* CLaNTh (P4/nmm): r2SCAN net magnetic moment μ 0.0 μB/atom
* Fe₂MoO₁₂W₂ (C2/c): r2SCAN+U net magnetic moment μ 0.0 μB/atom